First-principles data

According to LDA (VWN), tetragonal VCo3Al2 (space group P4/mmm) (+2.4% [001] uniaxial strain) has an electronic DOS in a window of about ±0.2 eV centered on the Fermi energy of 1.156 states/eV per atom and a largest local magnetic moment (spin contribution) of 0.000 Bohr magnetons. At the HSE level, Ta2Nb4CN2 (space group C2) shows an electronic DOS in a window of about ±0.2 eV centered on the Fermi energy of 0.256 states/eV per atom.